Simulation summary

rev-vdW-DF2 gives SiH2Cl adsorbate on tetragonal WSi2(112) (Si termination) precovered with CH3 at 4.8 nm⁻² (1.24 nm² cell) (remark: the surface itself rearranges; the layer rearranges into a higher form than its reference, and a lower one may exist) a nearest-neighbour Si_ads–W_surf distance of 2.58 angstrom, a shortest Si-Si bond length at the adsorbate/surface interface of 2.87 angstrom, a longest silicon-hydrogen bond length in the adsorbate of 1.51 angstrom and a d(Si–Cl) in the adsorbate of 2.16 angstrom.